DFT results

1. AlBN₂ [No. 160], (0001) biaxial strain, ε = +2%: r²SCAN (remark: without LO-TO splitting) highest-frequency Γ mode without LO–TO splitting 1022 1/cm